Calculated properties

At the PBE0-D3(BJ) level, the gas-phase reaction ZnH(iPr) → ZnH2 + propene (remark: not checked against measurements) shows a ΔH(298 K) of reaction of 93.9 kJ/mol and a ΔrS(298 K, 1 bar) of 138 J/(mol K). At the ωB97M(2)//PBE0-D3(BJ) level, the gas-phase reaction GeH3(NEt2) → GeH4 + EtN=CHMe (remark: not checked against measurements) shows a ΔH(298 K) of reaction of 65.1 kJ/mol. According to r2SCAN-D4//PBE0-D3(BJ), the gas-phase reaction Al(CH3CH(CH2)CH3)2Br → Al(CH3CH(CH2)CH3)(CH3)Br + CH3CHCH2 (remark: not checked against measurements) has an enthalpy change for the reaction at 298 K of 79.2 kJ/mol. At the ωB97M-V//PBE0-D3(BJ) level, the gas-phase reaction GeBr4 + H2O → GeBr3(OH) + HBr (remark: not checked against measurements) shows a ΔH(298 K) of reaction of 35.1 kJ/mol, a reaction Gibbs energy, Δ_rG, at T = 298 K and p = 1 bar of 28 kJ/mol, a reaction Gibbs energy, Δ_rG, at T = 500 K and p = 1 bar of 22 kJ/mol and a reaction Gibbs energy, Δ_rG, at T = 700 K and p = 1 bar of 16 kJ/mol. At the r2SCAN-D4//PBE0-D3(BJ) level, the gas-phase reaction Al(N(CH3)2)(C2H5)2 → AlH(N(CH3)2)(C2H5) + C2H4 (remark: the same calculation in ωB97M-V missed its lab check) shows an enthalpy change for the reaction at 298 K of 122.8 kJ/mol. According to PBE0-D3(BJ), the gas-phase reaction AlF3 + H2S → AlF2(SH) + HF (remark: not checked against measurements) has a ΔH(298 K) of reaction of 54.4 kJ/mol and a ΔrS(298 K, 1 bar) of 6 J/(mol K). According to r2SCAN-D4//PBE0-D3(BJ), the gas-phase reaction SiPh(OMe)3 + H2O → SiPh(OH)(OMe)2 + MeOH (remark: not checked against measurements) has a ΔH(298 K) of reaction of 2.6 kJ/mol. At the CCSD(T)//PBE0-D3(BJ) level, the gas-phase reaction SnH3I → SnH2 + HI (remark: not checked against measurements) shows a ΔH(298 K) of reaction of 174.7 kJ/mol.